Calculated properties

Formula & Symmetry & System & Functional & Remark & Result \\
\hline
[Au(C$_{2}$H$_{3}$N$_{3}$)(H$_{2}$O)]⁺ in aqueous solution & - & linear, singlet, ligand bound by 1 ring N, protonated at ring N; ligand, in any protonation state: 1,2,4-triazole & B3LYP-D4/C-PCM with no outer waters & - & bond length from Au to the ligand's ring N 2.012 Å; bond length from Au to water 2.084 Å \\
inward migration of atomic oxygen at the (111) surface of iridium & - & the most weakly bound atom of an adsorbed layer of 10.3 O atoms/nm² (6 per cell), with the others left on the surface, from its most stable site up to 2.15 Å deep to that 2.15 to 4.3 Å deep & RPBE + harmonic transition-state theory on rescaled rev-vdW-DF2 geometries and vibrations & not checked against measurements & log10 of the rate constant in s⁻¹ (200 °C) -18.3; log10 of the rate constant in s⁻¹ (300 °C) -12.8; log10 of the rate constant in s⁻¹ (400 °C) -8.9 \\
CH$_{3}$ adsorbed on the N/Ti-terminated TiN(100) surface & - & - & RPBE//rev-vdW-DF2 & the same calculation in rev-vdW-DF2 missed its lab check & adsorption energy (negative if bound) -1.46 eV; formation energy (against CH4(g) and H2(g)) 0.91 eV \\
amorphous In-Zn oxide (In:Zn = 2:1) & - & In atom (bonded to 6 O at 2.09 to 2.42 Å), defect-free, quenched sample 2 & LAK on r2SCAN geometries & such values missed their lab check, which had only other elements; a learned potential made the glass & quadrupole coupling C_Q of ¹¹⁵In 188 MHz \\
amorphous SiO$_{2}$ surface at a coverage of 4.1 OH per nm² & - & C atom (in C4H10AlO; bonded to 3 H and C; one of 2 alike) of reacted AlMe2(OiPr) (split into C4H10AlO (on O) and CH3 (on Si)), coverage 0.69 per nm² & PBEsol ΔSCF on r2SCAN+rVV10 geometries & not checked against measurements; one small patch, and a learned potential made the glass; the surface is metastable, as it has a lower form; other products may be lower & core-level C 1s binding-energy shift (relative to C bonded to 3 H and C in gaseous AlMe2(OiPr)) -0.03 eV \\
Si–N bond cleavage in Si(NH$_{2}$)$_{3}$-NHBH$_{2}$ (a cluster model of SiBN) by HF together with H$_{3}$O⁺ in aqueous solution & - & 3 further explicit waters, etchant at 1 mol/L, its parts already together, associative path & ωB97M-V/SMD//B3LYP-D4 & this method missed its lab check & Gibbs energy of the reactant complex relative to the separated reactants (25 °C) -26.1 kJ/mol; Gibbs energy of the first transition state relative to the separated reactants (Si-O forms, 25 °C) -20.7 kJ/mol; Gibbs energy of the first intermediate relative to the separated reactants (adduct, 25 °C) -43.5 kJ/mol; Gibbs energy of the second intermediate relative to the separated reactants (adduct, 25 °C) -93.6 kJ/mol; Gibbs energy of the third transition state relative to the separated reactants (2 H transfers, 25 °C) -70.4 kJ/mol; Gibbs energy of the third intermediate relative to the separated reactants (adduct, 25 °C) -94.0 kJ/mol \\
amorphous Al2O3 & - & one Ar atom, at one cell's bottleneck, in a ring of 5 Al and 5 O atoms, centred 1.87 Å from the nearest atom of the undisturbed glass, closest contact Ar to O 2.41 Å, at the transition state & r2SCAN+rVV10 & a learned potential made the glass; bonds of the glass change & harmonic wavenumber of the guest with the glass held still (highest mode) 340 cm-1; harmonic wavenumber of the guest with the glass held still (2nd highest mode) 280 cm-1 \\
diamond cubic silicon & #227 & interstitial hydrogen atom next to a vacancy (H$_{i}$–V$_{Si}$), net spin 0 μB at charge +1 and 1 μB at charge 0 & HISS & the carrier changes its orbital on the way; such barriers missed their lab check, and real ones can be far lower & classical capture barrier from the configuration-coordinate curves (hole capture at charge 0) 0.21 eV \\